First-principles data

Calculations on N-adsorbed Al(111) (θ = 4.8 N/nm², initially adsorbate-free surface) (0.83 nm² cell) with r2SCAN+rVV10 (remark: a rebuilt layer, which a real surface needn't reach; from a provisional projection) yield a mean ICOHP of the intact back bonds to Al before the modification (surface Al bonded to 1 N of the added atoms) of -1.86 eV and a mean ICOHP of the intact back bonds to Al after the modification (surface Al bonded to 1 N of the added atoms) of -1.59 eV.